DFT results

LAK on r2SCAN geometries gives a Zn atom (bonded to 4 O at 1.88 to 2.05 Å) in InGaZnO4 in the amorphous state (defect-free, quenched sample 4) (remark: such values missed their lab check; a learned potential made the glass) a nuclear quadrupole coupling constant C_Q of ⁶⁷Zn of -23.1 MHz.